With DFT (PBE), we obtain for orthorhombic Al6GaPAs6 [Imm2] (+3% shear strain between [010] and [100]) a hole mass (harmonic mean over directions) of 0.237 m_e, an energy relative to the unstrained cell of 1.863 meV/atom and a shear stress of 0.857 GPa.
With PBE+D3(BJ), we obtain for hexagonal GaInSSe [P-6m2] (remark: doubtful) a hole mass (harmonic mean over directions) of 0.386 m_e.
With DFT (LDA), we obtain for tetragonal CaBaOSe [P4/mmm] (remark: doubtful) a hole mass (harmonic mean over directions) of 1.085 m_e.
Calculations on tetragonal Hf3Sr2BaO9 [P4/mmm] with mBJ (remark: doubtful) yield a hole mass (harmonic mean over directions) of 1.957 m_e.
Calculations on triclinic Ge6STe5 [P1] with DFT (PBEsol) yield a hole mass (harmonic mean over directions) of 0.162 m_e.
With DFT (PBEsol), we obtain for triclinic SnTl2Se3 [P-1] (on the lattice of K2SnSe3) (remark: doubtful) a hole mass (harmonic mean over directions) of 0.474 m_e.
With AM05, we obtain for tetragonal SnSi4Ge5 [I-4] (+1% uniaxial strain along [001]) a hole mass (harmonic mean over directions) of 0.126 m_e.
With WC, we obtain for HfSiC2 [P3m1] (remark: doubtful) a hole mass (harmonic mean over directions) of 2.545 m_e.